Simulation summary

crystal & space group & case & theory & remark & formation energy [eV] \\
\hline
GeSi$_{3}$ & R$\bar{3}$m, rhombohedral & neutral V$_{Si}$ (next to 4 Si), 32-atom cell, Ge-rich & MS2 & doubtful: it includes the strain energy of another functional's geometry & 3.94 \\